First-principles data

tetragonal Cs2KMoBrF5 in I4mm, tetragonal, under biaxial strain of -1.5% in the (001) plane by HSE06 → volume 24.5 Å^3/atom